TiN(001)/a-ZrO₂/TiN(001) stack with 5.2 extra O atoms per nm², interstitial O (1.7 Å into the amorphous ZrO2 from the electrode's outer plane; nearest its centre are O at 0.0 Å, Ti at 1.9 Å and Zr at 2.0 Å) in a stack
functional: PBEsol on r2SCAN geometries
remark: atoms' shifts narrowly missed their lab check; one small model of the interface; includes a wider rearrangement of the stack; atoms move off their sites
initial-state N 1s XPS shift produced by the defect at a single atomic site 3.5 Å from its center: -0.17 eV
initial-state O 1s BE shift due to the defect for the atom with the lower of 2 distinct values 3.6 Å from its center: -0.09 eV
defect-induced initial-state O 1s binding-energy shift for one atom 3.6 Å from the defect center (higher-valued of 2 site types at that distance): 0.05 eV
initial-state N 1s XPS shift produced by the defect at a single atomic site 3.6 Å from its center: -0.14 eV